## 4H-CSi, N–C complex (N$_\text{i}$–C$_\text{i}$), 4H polytype, charge 0, spin 1/2, about C1 symmetry, nucleus: Si with 4 C at 1.84 to 1.89 Å, 2.75 Å from the atom with the most spin
HSE06 hybrid DFT results
remark: this charge is never the stable one; the isotropic part lacks core polarization
²⁹Si principal hyperfine coupling constant (smallest in magnitude): -95.0 MHz
²⁹Si hyperfine parameter A$_2$ (principal values ordered by magnitude): -95.8 MHz
²⁹Si A-tensor eigenvalue of greatest magnitude: -117 MHz

## diamond cubic Si [Fd-3m], vacancy–In complex (V$_\text{Si}$–In$_\text{Si}$), charge -2, spin 1/2, about C2h symmetry, nucleus: Si with 4 Si at 2.36 to 2.38 Å, 3.94 Å from the atom with the most spin, mean of 4 alike
HSE06 hybrid DFT results
remark: the isotropic part lacks core polarization
²⁹Si principal hyperfine coupling constant (smallest in magnitude): -7.95 MHz
²⁹Si hyperfine parameter A$_2$ (principal values ordered by magnitude): -8.15 MHz
²⁹Si A-tensor eigenvalue of greatest magnitude: -12.4 MHz

## quartz (O$_2$Si) [P3$_2$21], Mg-for-Si substitution (Mg$_\text{Si}$), charge -1, spin 1/2, about C1 symmetry, nucleus: Si with 4 O at 1.60 to 1.62 Å, 3.5 Å from the atom with the most spin
HSE06 hybrid DFT results
remark: HSE06, which gave the structure, may spread the hole too far; the isotropic part lacks core polarization
²⁹Si principal hyperfine coupling constant (smallest in magnitude): 1.13 MHz
²⁹Si hyperfine parameter A$_2$ (principal values ordered by magnitude): 2.19 MHz
²⁹Si A-tensor eigenvalue of greatest magnitude: 2.31 MHz

## β-N$_4$Si$_3$, Zn-for-Si substitution (Zn$_\text{Si}$), charge 0, spin 1, about Cs symmetry, nucleus: Si with 4 N at 1.72 to 1.75 Å, 1.75 Å from the atom with the most spin, mean of 2 alike
HSE06 hybrid DFT results
remark: the isotropic part lacks core polarization
²⁹Si principal hyperfine coupling constant (smallest in magnitude): 14.3 MHz
²⁹Si hyperfine parameter A$_2$ (principal values ordered by magnitude): 14.5 MHz
²⁹Si A-tensor eigenvalue of greatest magnitude: 14.7 MHz